{"formula": "RbAg₃Se₂", "sg": "C2/m", "xc": "HSE06", "average distance between Rb and its 20 nearest neighbours [Å]": 4.046}